Computed values

When the V-Mo-Pt compound V2MoPt in P4/mmm is calculated with r2SCAN, the volume scaling exponent of the magnetic moment is 3.32 and the bulk modulus (K) is 213 GPa.